r2SCAN+U gives Eu2Cr2O7 in No. 12 a formation energy of -2.58 eV/atom.
r2SCAN meta-GGA gives BaRh2In in No. 166 a formation energy of -0.40 eV/atom.